DFT results

the N-terminated rock-salt TaN(111) / C11b MoSi2(110) junction (bottom layer named first, 7:3 surface-cell coincidence, residual strain ≤ 2.6%, close-packed rows at 19° to those of the preceding crystal) was studied in r2SCAN (remark: an idealized interface), where its net Bader charge per area of the lower TaN equals -6.0 e/nm² and its net Bader charge per area of the upper MoSi2 equals 6.0 e/nm². CHCHO* dissociation into HCO* and CH* on Co(0001) was studied in harmonic transition-state theory on RPBE//rev-vdW-DF2, where its log10 of the forward rate constant in s⁻¹ (200 °C) equals 5.7, its log10 of the forward rate constant in s⁻¹ (300 °C) equals 7.0, its log10 of the forward rate constant in s⁻¹ (400 °C) equals 7.9 and its log10 of the backward rate constant in s⁻¹ (300 °C, per site at unit coverages) equals 8.8. Ta in Im-3m (under a constant hydrostatic pressure of 8 GPa, in shear on (112) along [-1-11], other stresses relaxed, stress and strain counted from the hydrostatic state) was studied in r2SCAN, where its distance between the Ta-Ta neighbours that the load stretches most (at 0% shear strain) equals 3.262 Å, its distance between the Ta-Ta neighbours that the load stretches most (at 1.4% shear strain) equals 3.286 Å, its distance between the Ta-Ta neighbours that the load stretches most (at 3.5% shear strain) equals 3.323 Å, its distance between the Ta-Ta neighbours that the load stretches most (at 7% shear strain) equals 3.382 Å, its distance between the Ta-Ta neighbours that the load stretches most (at 10.5% shear strain) equals 3.443 Å and its distance between the Ta-Ta neighbours that the load stretches most (at 14% shear strain) equals 3.496 Å. Within r²SCAN+rVV10//rev-vdW-DF2, the reaction Ni(CO)* → Ni* + CO* on Ni/Si-terminated NiSi(111) precovered with 13.0 Si per nm² (surface cell area 1.16 nm²) (remark: this method puts whole depositions too far uphill) is found to have a reaction energy (each species adsorbed separately) of 1.12 eV. Within rev-vdW-DF2, the surface reaction CH₃C(C)CH_ads → CH₃C(C)C_ads + H_ads on single-crystal Ir(111) (remark: this method missed its lab check) is found to have an activation barrier from the adsorbed reactant of 0.85 eV. the gas-phase dissociative ionization e⁻ + SiH3CH2SiH2Me → SiH3CH2SiHCH3⁺ (rearranged) + H + 2 e⁻ (parent molecule: 1,3-disilabutane) was studied in PBE0-D3(BJ)//ωB97X-D3(BJ) (remark: not checked against measurements), where its thermochemical threshold energy at 0 K equals 9.96 eV. The substitutional Al-Al pair on Cu sites in Cu in Fm-3m, #225 (supercell of 108 sites, pair distance 4.39 Å, ideal sites 4.37 Å apart, 2 shared host neighbours) was studied in RPBE on rescaled r²SCAN geometries (remark: the same calculation in r2SCAN missed its lab check on indium's pairs in Cu and Ag; may not be converged with the k-mesh), where its binding energy (positive if they attract) equals 0.003 eV. Within HSE06 on r²SCAN geometries, an In atom (bonded to 5 O; to 6 O without the defect; 3.30 Å from the defect) at interstitial H (charge -1; as H on metal; nearest metals In at 1.8 Å, In at 2.0 Å, Ga at 2.7 Å, Zn at 2.7 Å and Zn at 3.0 Å) in amorphous InGaZnO₄ (a-InGaZnO₄) (remark: such values missed their lab check, which had only other elements; a learned potential made the glass; usually not the lowest form at this charge; includes a lasting rearrangement of the glass) is found to have a quadrupole coupling C_Q of ¹¹⁵In of -230 MHz. A nearest-neighbor V_{O}–V_{O} pair in monoclinic HfO₂ in P2₁/c, #14 (charge +1, spin 1/2, on the O site with 4 Hf at a mean 2.20 Å and the O site with 3 Hf at a mean 2.08 Å, about C1 symmetry, nucleus: Hf with 5 O at 2.02 to 2.16 Å, 4.06 Å from the atom with the most spin) was studied in DD-PBE0 on HSE06 geometries, where its net spin on the atom (in its Voronoi cell) equals 0.142 electrons. the gas-phase dissociative ionization e⁻ + MoCl5(OMe2) → MoCl4(OMe2)⁺ + Cl + 2 e⁻ was studied in r²SCAN-D4//ωB97X-D3(BJ) (remark: not checked against measurements), where its thermochemical threshold energy at 0 K equals 9.98 eV. The band of the bend of SiH bonded to Cl and two Si (mixed with the wag of SiH2 bonded to two Si; the lower in wavenumber of 2 such; one mode per cell) at the reacting site before the step Cl* + H* → HCl(g) (with one atom from each of two neighbouring top atoms that aren't dimerised (SiH-Cl and SiH-H); each site atom also has an outer H) on Si(001)-2×1 with adsorbed H on all spectator sites (cell area 2.4 nm²) was studied in r²SCAN+rVV10, where its share of the named motion in the band equals 62 %. Within harmonic transition-state theory on RPBE//rev-vdW-DF2, AlH₂I(ads) → AlHI(ads) + H(ads) on RhAl(110) with mixed Al/Rh termination is found to have a log10 of the reaction probability per collision from the gas (300 °C) of 0.0. polar orthorhombic (Pca21) ZrO₂ with Ce on 12.5% of the cation sites ((111) film, 0% biaxial strain, Zr₂₈Ce₄O₆₄ SQS cell, single domain, axis 1 = long axis, axis 3 ∥ P (fluorite reference)) was studied in LDA (remark: not checked against measurements), where its piezoelectric constant d33,f of a clamped film (along its normal) equals -1.75 pm/V. An O atom (bonded to 2 Ga and 1 Zn; 3.70 Å from the defect) at interstitial H (charge -1; as H on metal; nearest metals Ga at 1.7 Å, Ga at 1.8 Å, Ga at 3.2 Å, Ga at 3.3 Å and Ga at 3.6 Å) in amorphous gallium zinc oxide with an atomic Ga:Zn ratio of 2:1 was studied in r2SCAN (remark: not checked against measurements; a learned potential made the glass; usually not the lowest form at this charge; includes a lasting rearrangement of the glass; without the cell's charged background, about 0.2 eV higher per unit of positive charge; with the core hole its sign may differ), where its initial-state O 1s binding-energy shift (relative to its element's mean in the defect-free film) equals -0.05 eV and its initial-state O 1s binding-energy shift (relative to the same atom without the defect) equals -0.26 eV. B2 YCd was studied in RPBE + Boltzmann transport with electron-phonon scattering (remark: the same calculation in r2SCAN missed its lab check on Hall coefficients for a constant mean free path), where its ordinary weak-field Hall coefficient at 295 K (negative if electron-like) equals 0.906 ×10⁻¹⁰ m³/C and its phonon-limited Hall mobility at 295 K equals 2.9 cm²/(V s). Within transition-state theory on r²SCAN+rVV10, bis(cyclopentadienyl)dimethylhafnium adsorbed on a full inhibitor layer of trimethoxy(propyl)silane (bound by Si(nPr)(OMe)3 → SiC5H13O2* + CH2O* + ½ H2; 2.0 per nm²) on W(110) (clean surface) (1.48 nm² slab cell, gas phase at 10 Pa) (remark: not checked against measurements; with estimated vibrations) is found to have a log10 of the equilibrium fractional coverage by the intact molecule, ignoring reactions (250 °C) of -7.0.